- Lu2 O7 Si2 in #12: r2SCAN meta-GGA average electron effective mass 0.48 m0
- BaSrZr2O6 in Amm2, +2% biaxial strain in the (100) plane: GGA-PBEsol (remark: doubtful: the result may have an error that comes from the set-up or the analysis) average electron effective mass 0.63 m0